DFT results

compound & space group & system & theory & remark & result \\
\hline
TaNb2Mo5 & I4/mmm, no. 139 & - & DFT-PBEsol & - & E_form -0.13 eV per atom \\
NaLi5Cl3Br3 & P1, no. 1 & - & WC & doubtful: it includes the strain energy of another functional's geometry & E_form -1.77 eV per atom \\
Heusler HfCo2Ga & - & uniaxial strain ε = -3% along [111] & DFT-HSE06 & doubtful & V/N 14.4 Å^3/atom \\
LaCo2In2B & P4/mmm, no. 123 & - & DFT-r2SCAN & - & E_form -0.22 eV per atom \\